RPBE at r²SCAN's lattice predicts that S$_{\mathrm{C}}$-S$_{\mathrm{C}}$ in 4H-silicon carbide [P6$_3$mc, #186] (4H polytype, charge +1, Cs symmetry, atom: the defect's S, with 4 Si as neighbours) has a single-atom (Einstein) wavenumber (stiffest axis, with all other atoms held) of 414 cm-1.

r2SCAN meta-GGA gives Ti$_{\mathrm{Hf}}$-F$_{\mathrm{O}}$ in zircon-type hafnium silicate (charge 0, Cs symmetry, atom: the defect's F, with 1 Si and 1 Hf as neighbours) a single-atom (Einstein) wavenumber (stiffest axis, with all other atoms held) of 634 cm-1, a single-atom (Einstein) wavenumber (middle axis, with all other atoms held) of 300 cm-1 and a single-atom (Einstein) wavenumber (softest axis, with all other atoms held) of 216 cm-1.

PBEsol at r²SCAN's lattice gives Si$_{\mathrm{C}}$-B$_{\mathrm{C}}$ in cubic diamond (carbon) (charge +1, C3v symmetry, atom: the defect's B, with 3 C and 1 Si as neighbours) a single-atom (Einstein) wavenumber (stiffest axis, with all other atoms held) of 1019 cm-1.

HSE06 at r²SCAN's lattice predicts that S on Si's site next to Se on Si's site in diamond cubic Si [Fd-3m] (charge +1, C3v symmetry, atom: the defect's S, with 3 Si as neighbours) has a single-atom (Einstein) wavenumber (stiffest axis, with all other atoms held, 64-site cell, one k-point) of 305 cm-1.